First-principles data

| compound | theory | interface energy E_int [J m-2] |
|---|---|---|
| PdCu contact on H-terminated diamond(111) | DFT-r2SCAN | 0.53 |